| Compound | Symmetry | Theory | C44 [GPa] | VRH Poisson's ratio |
|---|---|---|---|---|
| AgPd2Hf | #123 | PET-OMat-S (machine-learned potential) | 54.90 | 0.367 |